| Formula | System | Theory | Remark | Result |
|---|---|---|---|---|
| Ge(100)-p(2×2) (clean, buckled dimers) | O atom (bonded to C and Al, and to Ge of the surface) of intact adsorbed AlMe2(OiPr), surface coverage 0.78 nm⁻² | PBEsol ΔSCF on r2SCAN+rVV10 geometries | its lab check passed, but had no case like this | binding energy E_b of the oxygen 1s level with respect to the vacuum level of the surface without adsorbates (calibrated to one measured line) 536.74 eV |
| amorphous SiO2 with 2.1 OSiMe3 and 2.1 OH per nm² | O atom (in C11H20O2; bonded to H and C; donating an H bond to O) of reacted 2,2,6,6-tetramethyl-3,5-heptanedione (enol) (turned into C12H23O2 (with CH3 from the slab, on Si)), coverage 0.69 per nm² | r2SCAN ΔSCF on r2SCAN+rVV10 geometries | its lab check passed, but had no case like this; one small patch, and a learned potential made the glass; the surface is metastable, as it has a lower form; other products may be lower | binding energy E_b of the oxygen 1s level with respect to the vacuum level of the surface without adsorbates (calibrated to one measured line) 537.41 eV; O 1s binding energy shift relative to the substrate peak -0.18 eV; initial-state contribution to the O 1s core-level shift relative to the substrate peak -0.34 eV; final-state contribution to the O 1s core-level shift relative to the substrate peak 0.16 eV |
| hydroxylated α-Al2O3(0001) surface with 15.3 bridging OH groups per nm² | O atom (bonded to C and Zr; one of 4 alike) of intact adsorbed Zr(OMe)4, surface coverage 0.73 nm⁻² | HSE06 ΔSCF on r2SCAN+rVV10 geometries | its lab check passed, but had no case like this | binding energy E_b of the oxygen 1s level with respect to the vacuum level of the surface without adsorbates (calibrated to one measured line) 534.70 eV; O 1s binding energy shift relative to the substrate peak 0.54 eV |
| bare MgO(100) surface | surface O atom (bonded to 4 Mg, and to C of the adsorbate; 0.5 Å above the adsorbate-free surface's top heavy atom) beside intact adsorbed hexafluoroacetylacetone (enol), surface coverage 0.71 nm⁻² | r2SCAN ΔSCF on r2SCAN+rVV10 geometries | its lab check passed, but had no case like this; at best metastable, as a reacted form is lower; a bond of the surface opens | binding energy E_b of the oxygen 1s level with respect to the vacuum level of the surface without adsorbates (calibrated to one measured line) 536.15 eV; O 1s binding energy shift relative to the substrate peak 2.28 eV; initial-state contribution to the O 1s core-level shift relative to the substrate peak 2.27 eV; final-state contribution to the O 1s core-level shift relative to the substrate peak 0.01 eV |
| bare Cu2O(111) surface | surface O atom (bonded to 3 Cu, and to Zn of the adsorbate; 0.3 Å below the adsorbate-free surface's top heavy atom) beside reacted ZnEt2 (split into C2H5Zn (on Cu and O) and C2H5O (with O from the slab, with no bond to the surface)), surface coverage 0.81 nm⁻² | PBEsol ΔSCF on r2SCAN+rVV10 geometries | its lab check passed, but had no case like this; another termination may be more stable; the surface is metastable, as it has a lower form; includes a rearrangement of the slab; other products may be lower | binding energy E_b of the oxygen 1s level with respect to the vacuum level of the surface without adsorbates (calibrated to one measured line) 535.78 eV; O 1s binding energy shift relative to the substrate peak -0.23 eV |
| hydroxylated monoclinic HfO2(-111), with 2.3 terminal OH and 2.3 bridging OH per nm² | O atom (in C6H15O3Ti; bonded to C and Ti, and to Hf of the surface) of the adsorbed product of the step O-Ti(OiPr)3* + H2O → O-Ti(OH)(OiPr)2* + iPrOH (earlier: Ti(OiPr)4 binds at O-H and loses OiPr as iPrOH), coverage 0.76 per nm² | r2SCAN ΔSCF on r2SCAN+rVV10 geometries | its lab check passed, but had no case like this; the product may have lower forms | binding energy E_b of the oxygen 1s level with respect to the vacuum level of the surface without adsorbates (calibrated to one measured line) 536.49 eV; O 1s binding energy shift relative to the substrate peak 1.29 eV; initial-state contribution to the O 1s core-level shift relative to the substrate peak 0.83 eV; final-state contribution to the O 1s core-level shift relative to the substrate peak 0.46 eV |
| hydroxylated monoclinic ZrO2 (-111) facet with 4.5 μ-OH groups per nm² | surface O atom (bonded to 3 Zr, and to Hf of the adsorbate; 1.1 Å below the adsorbate-free surface's top heavy atom; one of 2 alike) beside the adsorbed product of the step O-H* + O-Hf(NMe2)3* → (O)2Hf(NMe2)2* + HNMe2 (earlier: Hf(NMe2)4 binds at O-H and loses NMe2 as HNMe2), surface coverage 0.75 nm⁻² | r2SCAN ΔSCF on r2SCAN+rVV10 geometries | its lab check passed, but had no case like this; the product may have lower forms | binding energy E_b of the oxygen 1s level with respect to the vacuum level of the surface without adsorbates (calibrated to one measured line) 534.25 eV; O 1s binding energy shift relative to the substrate peak -0.41 eV; initial-state contribution to the O 1s core-level shift relative to the substrate peak -0.30 eV; final-state contribution to the O 1s core-level shift relative to the substrate peak -0.11 eV |
| TiN(001)–amorphous ZrO2–TiN(001) junction with O added at an areal density of 5.2 nm⁻² | O atom (bonded to 1 H at 0.98 Å, 1 Ti at 2.18 Å and 2 Zr at 2.32 to 2.50 Å; bonded to the added H; 2.0 Å into the amorphous ZrO2 from the electrode's outer plane) at interstitial H (2.0 Å into the amorphous ZrO2 from the electrode's outer plane) in a stack | LAK ΔSCF on r2SCAN geometries | atoms' shifts narrowly missed their lab check; one small model of the interface; the oxide's binding energies are probably too high | O 1s XPS peak position in binding energy (E_F = 0, calibrated to one measured peak) 531.93 eV |
| bare h-La2O3(0001) | surface O atom (bonded to 3 La, and to Si of the adsorbate; 0.4 Å above the adsorbate-free surface's top heavy atom) beside reacted SiMe3Cl (split into C3H9Si (on O) and Cl (on La)), surface coverage 0.83 nm⁻² | r2SCAN ΔSCF on r2SCAN+rVV10 geometries | its lab check passed, but had no case like this; other products may be lower; a little less sure, as it converged slowly | binding energy E_b of the oxygen 1s level with respect to the vacuum level of the surface without adsorbates (calibrated to one measured line) 535.23 eV |
| (010)-oriented β-Ga2O3 with a hydroxylated surface (terminal OH: 5.8 × 10¹⁴ cm⁻², bridging OH: 5.8 × 10¹⁴ cm⁻²) | surface O atom (bonded to H, and to Sn of the adsorbate; accepting an H bond from O; 0.5 Å above the adsorbate-free surface's top heavy atom) beside the adsorbed product of the step O-Sn(NMe2)3* + H2O → O-Sn(NMe2)2(OH)* + HNMe2 (earlier: Sn(NMe2)4 binds at O-H and loses NMe2 as HNMe2), surface coverage 0.73 nm⁻² | PBEsol ΔSCF on r2SCAN+rVV10 geometries | its lab check passed, but had no case like this; the product may have lower forms | binding energy E_b of the oxygen 1s level with respect to the vacuum level of the surface without adsorbates (calibrated to one measured line) 536.61 eV; O 1s binding energy shift relative to the substrate peak 0.84 eV |
| clean Ag(111) surface | O atom (in OH; bonded to H, and to 3 Ag of the surface) of the adsorbed product of the step H2O → OH* + H* (H2O dissociates at a bond to H), surface coverage 0.87 nm⁻² | PBEsol ΔSCF on r2SCAN+rVV10 geometries | the product may have lower forms | BE(O 1s) relative to the Fermi edge with single-line experimental calibration 530.27 eV |
| bare InP(110) | O atom (in O3Ru; bonded to Ru, and to P of the surface) of reacted RuO4 (split into O3Ru (on In and P) and O (on In and P)), coverage 0.68 per nm² | HSE06 ΔSCF on r2SCAN+rVV10 geometries | its lab check passed, but had no case like this; other products may be lower | binding energy E_b of the oxygen 1s level with respect to the vacuum level of the surface without adsorbates (calibrated to one measured line) 535.98 eV |
| TiN(111), with a full layer of O in the places of the next N, and H on one O in three | surface O atom (bonded to 3 Ti; accepting an H bond from N; 0.1 Å below the adsorbate-free surface's top heavy atom) beside reacted HfCp(NMe2)3 (turned into C11H24HfN3 (with H from the slab, with no bond to the surface)), coverage 0.62 per nm² | RPBE ΔSCF on r2SCAN+rVV10 geometries | its lab check passed, but had no case like this; an idealized termination; other products may be lower; the hole is probably overscreened in this small cell | BE(O 1s) relative to the Fermi edge with single-line experimental calibration 530.03 eV |
| pristine (0001) facet of β-phase Si3N4 | O atom (bonded to C and Si, and to Si of the surface; O-C 1.49 Å, O-Si 1.85 Å, O-surface Si 1.75 Å) of intact adsorbed Si(OEt)4, surface coverage 0.67 nm⁻² | HSE06 ΔSCF on r2SCAN+rVV10 geometries | its lab check passed, but had no case like this; the surface is metastable, as it has a lower form; partly dissociated, with a bond stretched by over 18% | binding energy E_b of the oxygen 1s level with respect to the vacuum level of the surface without adsorbates (calibrated to one measured line) 539.13 eV |
| bare GaN(10-10) surface | O atom (in O4Ru; bonded to Ru, and to Ga of the surface) of reacted RuO4 (split into O3Ru (on Ga and N) and O (on Ga)), surface coverage 1.01 nm⁻² | HSE06 ΔSCF on r2SCAN+rVV10 geometries | its lab check passed, but had no case like this; other products may be lower; less sure, as electrons probably drifted into a level that the hole pulls down | binding energy E_b of the oxygen 1s level with respect to the vacuum level of the surface without adsorbates (calibrated to one measured line) 535.26 eV |
| amorphous InGaZnO4 with 6.9 OH groups/nm² | surface O atom (bonded to Ga, and to Si of the adsorbate; 0.4 Å below the adsorbate-free surface's top heavy atom; one of 2 alike) beside the adsorbed product of the step O-H* + O-SiCl3* → (O)2SiCl2* + HCl (earlier: SiCl4 binds at O-H and loses Cl as HCl), surface coverage 0.86 nm⁻² | HSE06 ΔSCF on r2SCAN+rVV10 geometries | its lab check passed, but had no case like this; one small patch, and a learned potential made the glass; the surface is metastable, as it has a lower form; the product may have lower forms | binding energy E_b of the oxygen 1s level with respect to the vacuum level of the surface without adsorbates (calibrated to one measured line) 536.07 eV; O 1s binding energy shift relative to the substrate peak 1.53 eV |
| OH-terminated anatase TiO2(001) (4.7 terminal OH nm⁻²) | surface O atom (bonded to Ti, and to Ti of the adsorbate; accepting an H bond from O; 0.1 Å above the adsorbate-free surface's top heavy atom) beside the adsorbed product of the step O-H* + Ti(C5Me5)(OMe)3 → O-Ti(C5Me5)(OMe)2* + MeOH, surface coverage 0.78 nm⁻² | r2SCAN ΔSCF on r2SCAN+rVV10 geometries | its lab check passed, but had no case like this; the real surface's full reconstruction is left out; the product may have lower forms | binding energy E_b of the oxygen 1s level with respect to the vacuum level of the surface without adsorbates (calibrated to one measured line) 535.64 eV; O 1s binding energy shift relative to the substrate peak -0.01 eV; initial-state contribution to the O 1s core-level shift relative to the substrate peak -0.24 eV; final-state contribution to the O 1s core-level shift relative to the substrate peak 0.23 eV |
| (100) surface of Si0.5Ge0.5 with each dimer capped by OH at silicon and H at germanium, the groups alternating sides along the row | surface O atom (bonded to H, Si and Ge; 1.4 Å below the adsorbate-free surface's top heavy atom) beside intact adsorbed RuO4, surface coverage 0.82 nm⁻² | r2SCAN ΔSCF on r2SCAN+rVV10 geometries | its lab check passed, but had no case like this; one random arrangement of the alloy; at best metastable, as a reacted form is lower; a bond of the surface opens | binding energy E_b of the oxygen 1s level with respect to the vacuum level of the surface without adsorbates (calibrated to one measured line) 537.29 eV |
| clean bixbyite In2O3(111) surface | surface O atom (bonded to H and 3 In; 0.1 Å above the adsorbate-free surface's top heavy atom) beside reacted HCOOH (split into CHO2 (on In) and H (on O)), surface coverage 0.56 nm⁻² | PBEsol ΔSCF on r2SCAN+rVV10 geometries | other products may be lower | binding energy E_b of the oxygen 1s level with respect to the vacuum level of the surface without adsorbates (calibrated to one measured line) 537.07 eV; O 1s binding energy shift relative to the substrate peak 1.96 eV |
| (0001)-oriented wurtzite-phase ZnO, surface-hydroxylated to 5.6 bridging OH groups/nm² | surface O atom (bonded to Zn, and to Ti of the adsorbate; 0.6 Å above the adsorbate-free surface's top heavy atom) beside the adsorbed product of the step O-H* + Ti(OiPr)4 → O-Ti(OiPr)3* + iPrOH, surface coverage 0.92 nm⁻² | HSE06 ΔSCF on r2SCAN+rVV10 geometries | its lab check passed, but had no case like this; the slab has an unscreened polarization field; the slab's own field lowers the top's lines by roughly 0.2 eV against the substrate's; the product may have lower forms | binding energy E_b of the oxygen 1s level with respect to the vacuum level of the surface without adsorbates (calibrated to one measured line) 532.58 eV; O 1s binding energy shift relative to the substrate peak -0.53 eV |
| F-covered AlN(0001) (3 F per 4 topmost Al) | O atom (bonded to Mo, and to Al of the surface; one of 2 alike) of intact adsorbed MoO2Cl2, surface coverage 1.00 nm⁻² | r2SCAN ΔSCF on r2SCAN+rVV10 geometries | its lab check passed, but had no case like this; the slab has an unscreened polarization field; the slab's own field lowers the top's lines by roughly 0.55 eV against the substrate's; a bond of the surface opens | binding energy E_b of the oxygen 1s level with respect to the vacuum level of the surface without adsorbates (calibrated to one measured line) 538.64 eV |
| clean Co(0001) surface | O atom (in C11H10Co2O5; bonded to C, and to Co of the surface; one of 3 alike) of the adsorbed product of the step CCTBA → CO* + C11H10Co2O5* (CCTBA dissociates at its Co-C bond), surface coverage 1.19 nm⁻² | RPBE ΔSCF on r2SCAN+rVV10 geometries | its lab check passed, but had no case like this; the product may have lower forms | BE(O 1s) relative to the Fermi edge with single-line experimental calibration 531.03 eV |
| Ru(0001)-(2×2) with 0.25 ML of O in hcp sites | surface O atom (bonded to 2 Ru, and to Si of the adsorbate; 0.6 Å above the adsorbate-free surface's top heavy atom) beside reacted SiH2(NEt2)2 (split into C8H20N2Si (on O and Ru) and 2 × H (on Ru)), surface coverage 0.57 nm⁻² | PBEsol ΔSCF on r2SCAN+rVV10 geometries | its lab check passed, but had no case like this; other products may be lower | BE(O 1s) relative to the Fermi edge with single-line experimental calibration 530.03 eV |
| TiN(001)–amorphous Ta2O5–TiN(001) junction with O added at an areal density of 5.2 nm⁻² | O atom (bonded to 2 Ta at 1.87 to 1.92 Å with an angle of 157°; 3.4 Å from the defect's centre; 5.2 Å into the amorphous Ta2O5 from the electrode's outer plane) at N on O's site (2.0 Å into the amorphous Ta2O5 from the electrode's outer plane) in a stack | PBEsol ΔSCF on r2SCAN geometries | atoms' shifts narrowly missed their lab check; one small model of the interface; the oxide's binding energies are probably too high | O 1s XPS peak position in binding energy (E_F = 0, calibrated to one measured peak) 530.32 eV |
| amorphous Ta2O5 with 4.7 OH groups/nm² | O atom (in C6H19N3OTa; bonded to H and Ta; accepting an H bond from O, donating an H bond to O) of the adsorbed product of the step O-Ta(NMe2)4* + H2O → O-Ta(NMe2)3(OH)* + HNMe2 (earlier: Ta(NMe2)5 binds at O-H and loses NMe2 as HNMe2), surface coverage 0.79 nm⁻² | PBEsol ΔSCF on r2SCAN+rVV10 geometries | its lab check passed, but had no case like this; one small patch, and a learned potential made the glass; the surface is metastable, as it has a lower form; the product may have lower forms | binding energy E_b of the oxygen 1s level with respect to the vacuum level of the surface without adsorbates (calibrated to one measured line) 535.97 eV; O 1s binding energy shift relative to the substrate peak 0.62 eV |
| clean Al(111) surface | O atom (in C5H7O2; bonded to C, and to Al of the surface; one of 2 alike) of the adsorbed product of the step Cu(acac)2 → Cu(acac)* + acac*, surface coverage 0.91 nm⁻² | PBEsol ΔSCF on r2SCAN+rVV10 geometries | its lab check passed, but had no case like this; the product may have lower forms | BE(O 1s) relative to the Fermi edge with single-line experimental calibration 531.83 eV |
| bare Rh(111) | O atom (in OH; bonded to H, and to 3 Rh of the surface) of the adsorbed product of the step H2O → OH* + H* (H2O dissociates at a bond to H), coverage 1.01 per nm² | PBEsol ΔSCF on r2SCAN+rVV10 geometries | the product may have lower forms | BE(O 1s) relative to the Fermi edge with single-line experimental calibration 531.39 eV |
| amorphous SiO2 between TiN(001) electrodes with 1.7 more O per nm² | O atom (bonded to 1 Si at 1.61 Å and 1 Ti at 1.89 Å with an angle of 116°; 4.2 Å from the defect's centre; 1.9 Å into the amorphous SiO2 from the electrode's outer plane) at La on Si's site (2.9 Å into the amorphous SiO2 from the electrode's outer plane) in a stack | PBEsol ΔSCF on r2SCAN geometries | atoms' shifts narrowly missed their lab check; one small model of the interface; atoms move off their sites; the oxide's binding energies are probably too high | O 1s XPS peak position in binding energy (E_F = 0, calibrated to one measured peak) 530.18 eV |
| bare GaAs(110) | O atom (in CH3O; bonded to C, and to Ga of the surface) of the adsorbed product of the step MeOH → OMe* + H* (MeOH dissociates at a bond to H), coverage 0.74 per nm² | HSE06 ΔSCF on r2SCAN+rVV10 geometries | its lab check passed, but had no case like this; the product may have lower forms | binding energy E_b of the oxygen 1s level with respect to the vacuum level of the surface without adsorbates (calibrated to one measured line) 535.05 eV |